Simulation summary

| compound | case | theory | remark | result |
|---|---|---|---|---|
| SiO$_2$ on the basal planes of 4H-SiC | Si atom (bonded to 3 O at 1.64 to 1.66 Å and 1 Si at 2.49 Å; 1.3 Å from the defect's centre; 4.6 Å into the amorphous SiO2 from the interface at the C face (000-1) of 4H-SiC) at an O vacancy (charge 0; 4.3 Å into the amorphous SiO2 from the interface at the C face (000-1) of 4H-SiC) in a stack | HSE06 ΔSCF | atoms' shifts narrowly missed their lab check; one small model of the interface; the frozen core made Si's shifts 12% too large in test molecules; includes this model's interface dipole | core-level Si 2p binding-energy shift (relative to the mean line inside the 4H-SiC without the defect) 1.78 eV |
| SiO$_2$-covered Si(001) | Si atom (bonded to 3 O at 1.60 to 1.62 Å and 1 Br at 2.20 Å; bonded to the added Br; 3.2 Å into the amorphous SiO2 from the interface) at a Si dangling bond (backed by three O) with added Br (charge 0; 2.9 Å into the amorphous SiO2 from the interface) in a stack | r²SCAN ΔSCF on HSE06 geometries | atoms' shifts narrowly missed their lab check; one small model of the interface; the frozen core made Si's shifts 12% too large in test molecules; includes this model's interface dipole | core-level Si 2p binding-energy shift (relative to the mean line inside the Si without the defect) 4.17 eV |